Computed values

We ran binary-encounter-Bethe (BEB) theory on Hartree-Fock orbitals with an ωB97M-V threshold on gaseous AuBr (name: gold monobromide) (remark: not checked against measurements; its ionization threshold is unsure; Hartree-Fock's electronic state may differ from DFT's) and found that its total electron-impact ionization cross section at 70 eV is 10.3 Å², its total electron-impact ionization cross section at 100 eV is 9.84 Å², its total electron-impact ionization cross section at 200 eV is 7.76 Å², its total electron-impact ionization cross section at 500 eV is 4.57 Å² and its total electron-impact ionization cross section at 1000 eV is 2.78 Å².
We ran RPBE//rev-vdW-DF2 on cyclo[C(CH2CH3)CH2CH2CHCH] adsorbed on Si-terminated CoSi2(111) (remark: the same calculation in rev-vdW-DF2 missed its lab check) and found that its formation energy (against CH4(g) and H2(g)) is 7.41 eV.
We ran r2SCAN meta-GGA on a regular Ge-O bond near the interface of GeO2 on Ge(001) (1.4 Å into the amorphous GeO2 from interface 1, total charge 0, reaction: Ge-O + HF → Ge-F + H-O) (remark: one path at one site in one model; may include a change elsewhere in the stack; the bonds that change differ from those named; more than one step, with one saddle converged; not checked against measurements) and found that its reverse barrier is 0.56 eV.
We ran r2SCAN ΔSCF on r2SCAN+rVV10 geometries on a Si atom (in C4H13N2Si; bonded to H and 2 N, and to O of the surface) of the adsorbed product of the step O-H* + SiH(NMe2)3 → O-SiH(NMe2)2* + HNMe2 on amorphous SiO2 with 4.1 OH per nm² (coverage 0.69 per nm²) (remark: not checked against measurements; one small patch, and a learned potential made the glass; the surface is metastable, as it has a lower form; the product may have lower forms) and found that its core-level Si 2p3/2 binding-energy shift (relative to Si bonded to H and 3 N in gaseous SiH(NMe2)3) is 1.09 eV, its initial-state part of the Si 2p3/2 shift (relative to Si bonded to H and 3 N in gaseous SiH(NMe2)3) is 1.59 eV and its final-state (screening) part of the Si 2p3/2 shift (relative to Si bonded to H and 3 N in gaseous SiH(NMe2)3) is -0.50 eV.
When the BN(1L)/Ga2Se3(1L) stack (polar Ga2Se3, α-In2Se3 prototype) (√7×√7 on √3×√3 cells, rotated by 11°, the polar layer strained to fit, the polar layer's dipole away from BN, which lies on its sixfold side) is calculated with r2SCAN+rVV10 (remark: not checked against measurements), the valence band offset (BN's edge minus the polar layer's) is 0.225 eV, the valence band edge of BN relative to the vacuum below the polar layer is -4.976 eV, the conduction band offset (BN's edge minus the polar layer's) is 4.199 eV and the conduction band edge of BN relative to the vacuum below the polar layer is 0.394 eV.
When gaseous GaMe2(CF3) (name: dimethyl(trifluoromethyl)gallium) is calculated with binary-encounter-Bethe (BEB) theory on Hartree-Fock orbitals with an ωB97M-V threshold (remark: not checked against measurements), the peak total electron-impact ionization cross section is 12.5 Å² and the electron energy at the peak of the ionization cross section is 94 eV.
When the reaction PhCOOH → C7H5O2* + H* (by O-H scission; PhCOOH = benzoic acid) on amorphous HfO2 with 6.7×10¹⁴ OH/cm² (lateral cell area 1.19 nm², under 10 Pa of gas) is calculated with transition-state theory on ωB97M-V//r2SCAN+rVV10 (remark: r2SCAN+rVV10 missed its lab check on sticking probabilities; no saddle was found; one patch of a glass that a learned potential made; other bonds change too; the product can fall back, so it assumes a further step that takes 1 s), the log10 of the net rate per site in s⁻¹, ignoring competing reactions (150 °C) is -2.0, the log10 of the net rate per site in s⁻¹, ignoring competing reactions (250 °C) is -1.6, the log10 of the net rate per site in s⁻¹, ignoring competing reactions (350 °C) is -1.9 and the log10 of the net rate per site in s⁻¹, ignoring competing reactions (450 °C) is -3.4.
When ZrO2 in the monoclinic P21/c phase with cation-site fractions of 12.5% Al and 6.25% Ti and a compensating O-site vacancy fraction of 3.12% (fully relaxed, single Zr26Al4Ti2O62 SQS) is calculated with r2SCAN+rVV10 (remark: not checked against measurements), the shortest edge of the pseudocubic cell is 5.101 Å, the middle edge of the pseudocubic cell is 5.129 Å and the longest edge of the pseudocubic cell is 5.303 Å.
When solid Ru(C11H17)(C7H5F6) (C11H17 has SMILES CCc1c(C)c(C)[c-](C)c1C, C7H5F6 has SMILES C=C(C=C([CH2-])C(F)(F)F)C(F)(F)F) (molecular crystal, space group P21, 2 formula units per primitive cell) is calculated with rev-vdW-DF2, the mean Ru-C bond length is 2.195 Å, the shortest intermolecular C-H contact is 2.66 Å, the shortest intermolecular H-H contact is 2.31 Å and the shortest intermolecular C-C contact is 3.49 Å.
We ran rev-vdW-DF2 on SiOC(CH3)(CHC(CH3)(O)) adsorbed on Si-terminated MnP-type RhSi(011) (axes b < a < c) and found that its net Bader charge on the adsorbate is -0.67 e, its work function change on adsorption (one adsorbate per 1.58 nm²) is -0.19 eV and its highest harmonic wavenumber of the adsorbate is 3058 cm-1.
We ran rev-vdW-DF2 on MoF6* on Si-terminated tetragonal MoSi2(112) precovered with 16.9 Si*/nm² (in-plane cell area 1.24 nm²) (remark: the layer rearranges into a lower form than its reference; the layer has a lower arrangement that the search missed) and found that its shortest bond from adsorbate F to surface Si is 1.71 Å and its longest Mo-F bond length within the adsorbate is 2.29 Å.
We ran r2SCAN+rVV10 on MeNH2 adsorbed on Ru(0001), with a quarter layer of O in hcp hollows (2×2) (undissociated, 0.99 molecules/nm²) and found that its shortest bond from adsorbate N to surface Ru is 2.21 Å, its largest change in C-N bond length on adsorption is 0.015 Å, its largest change in C-H bond length on adsorption is -0.010 Å and its largest change in N-H bond length on adsorption is 0.007 Å.